According to HISS, a near-interface O vacancy with Cl incorporated in an amorphous Al2O3/bixbyite In2O3(001) stack (5.2 Å into the a-Al2O3 from interface 1) (remark: one site in one model; shallow levels aren't counted) has an energetically favored defect charge across the full bandgap of bixbyite In2O3 of 1 e.